Simulation summary

crystal	space group	system	method	remark	result	observed
NbWMoC3	Cm	-	BEEF-vdW	-	density of states N(E) averaged over approximately E_F ± 0.2 eV 0.493 states/eV per atom	-
cubic intermetallic ZnSn	Pm-3m, No. 221	-	vdW-DF3-opt2	-	V/N 21.7 A^3/atom	-
cubic titanium(IV) carbide	-	+1.5% uniaxial strain along [110], other dimensions held	DFT-PBEsol	-	minimum optical phonon frequency ω_min at the Γ point (imaginary modes negative) 512.6 cm^-1	-
pyrite-type silicon(IV) oxide	Pa-3, No. 205	-	DFT-PBEsol	-	arithmetic mean of the Voigt and Reuss shear moduli 227.6 GPa; modulus of elasticity (Hill average) 555.3 GPa; elastic constant C11 659.3 GPa; elastic constant C12 166.3 GPa; elastic constant C44 215.8 GPa	SiO2 (amorphous, fused quartz): Young's modulus = 70 GPa; SiO2 (amorphous, silica glass): shear modulus = 31.2 GPa
Ti2As	P4/nmm	-	optB86b-vdW	-	density of states N(E) averaged over approximately E_F ± 0.2 eV 0.742 states/eV per atom	-
hexagonal intermetallic ScPdGa	P-6m2, No. 187	-	hybrid DFT (HSE06)	-	minimum optical phonon frequency ω_min at the Γ point (imaginary modes negative) 104.2 cm^-1	-
tetragonal SrAg2SiSe4	I-42m, No. 121	-	SevenNet-0 (machine-learned potential)	without LO-TO splitting	highest phonon wavenumber at q = 0 (without LO–TO splitting) 366 cm^-1	-
MgCdZn4Se2Te4	C222	-	DFT-PBEsol	without LO-TO splitting	highest phonon wavenumber at q = 0 (without LO–TO splitting) 287 cm^-1	-